First-principles data

corundum (Al₂O₃), Os(Al), in its lowest form at each charge by DD-r2SCAN (remark: the supercell may bias an open shell's anisotropy; not checked against measurements) → slope of the formation energy with tensile biaxial strain in the (001) plane (charge 0) -209 meV/%, slope of the formation energy with tensile strain under uniaxial stress along [100] (charge 0) -74 meV/%